DFT results

r2SCAN on HSE06 geometries predicts that tin replacing indium adjacent to magnesium replacing indium in cubic indium oxide (charge +1, spin 1/2, on the In site with 6 O at a mean 2.18 Å and the In site with 6 O at a mean 2.19 Å, about C1 symmetry, nucleus: In with 6 O at 2.13 to 2.27 Å, 4.64 Å from the atom with the most spin) has a quadrupole coupling eQVzz/h of ¹¹⁵In of 83.9 MHz and a net spin on the atom (in its Voronoi cell) of 0.002 electrons.